First-principles data

compound	case	functional	remark	log10(r_net / s⁻¹) per site at 150 °C, competing reactions neglected	log10(r_net / s⁻¹) per site at 250 °C, competing reactions neglected	log10(r_net / s⁻¹) per site at 350 °C, competing reactions neglected	log10(r_net / s⁻¹) per site at 450 °C, competing reactions neglected
non-crystalline Si3N4 with 4.3 surface NH2 and 4.3 surface NH per square nanometer	reaction HfI4 → HfI3* + I*, 1.16 nm² periodic slab, gas held at 10 Pa	transition-state theory on rev-vdW-DF2//r2SCAN+rVV10	this method missed its lab check on sticking probabilities; includes a surface proton's move; its edge-sharing tetrahedra may be unusually reactive; one patch of a glass that a learned potential made; the product can fall back, so it assumes a further step that takes 1 s; the saddle may be that of another motion; the slab has a lower form; with estimated vibrations	-7.8	-4.0	-2.0	-2.9